First-principles data

r²SCAN+rVV10 gives a neutral Hf monovacancy (6-fold site) in a sheet of Hf3S5Te (27-atom simulation cell, with respect to the elemental phases) (remark: doubtful: it includes the strain energy of another functional's geometry) a defect formation enthalpy ΔHf of 6.95 eV.

PBE predicts that the tetragonal TaMoN(100) surface [No. 129] (7.7 Å thick film) has a surface energy σ of 3.11 J m-2.

PBEsol predicts that the monoclinic InScO3(100) surface [No. 12] (17.2 Å thick film) has an E_vac − E_VBM of 6.20 eV.

r2SCAN gives the α-tantalum hemicarbide(10-10) surface [No. 164] (8.0 Å thick film) a mean nearest-neighbor separation of 2.145 angstrom, a z_max − z_min of the slab's atomic positions of 6.752 angstrom and a min. internuclear distance of 2.097 angstrom.

PBE predicts that the trigonal ordered InP0.5Sb0.5(11-20) surface [No. 156] (6.7 Å thick film) has a mean nearest-neighbor separation of 2.635 angstrom, a z_max − z_min of the slab's atomic positions of 5.251 angstrom and a min. internuclear distance of 2.533 angstrom.

PBEsol gives orthorhombic ordered Sn0.125Si0.375Ge0.5 [No. 24] a lattice parameter a of 5.673 angstrom, a lattice parameter b of 5.683 angstrom and a unit cell dimension c of 22.67 angstrom.

PBE+D3(BJ) predicts that As substituting for Se (next to 3 Ti) in TiPtSe4 [P-3m1] (25% As) has a near-Fermi-level density of states (DOS, window half-width ≈ 0.4 eV) of 0.372 states/eV per atom.

WC predicts that monoclinic Hf2ZrSnO8 [No. 6] (remark: doubtful: it includes the strain energy of another functional's geometry) has a mixing enthalpy with respect to P21/m HfZrO4 and P21/m HfSnO4 of 9.544 meV atom⁻¹.

PBEsol predicts that monoclinic PdPt3Ge4 [No. 6] has a cell volume per atom of 16.1 Å^3/atom.

LDA predicts that the half-Heusler MnPtSb(110) surface (6.6 Å thick film) has a net magnetic moment μ of 1.33 μ_B/atom.

LDA gives CoCuAl [F-43m] a near-Fermi-level density of states (DOS, window half-width ≈ 0.2 eV) of 0.851 states/eV per atom, an average electron speed at the Fermi level of 2.951 10⁵ m/s and a max. atomic spin moment ms of 0.000 μ_B.

PBE+D3(BJ) gives WMoS2Se2 [Cm] a cell volume per atom of 18.5 Å^3/atom.